Simulation summary

Crystal; System; Method; Hirshfeld charge on the C atom [e]; Hirshfeld charge on each H atom [e]
gaseous CH3⁻; singlet, anion of: methyl radical; ωB97X-D3(BJ); -0.75; -0.08